DFT results

crystal & space group & case & method & hole eff. mass (directional harmonic avg.) [m0] \\
\hline
Bi1 S3 Sc1 Se2 Sn2 & Cm & (001) biaxial strain, ε = +2.4% & OFR2 & 0.418 \\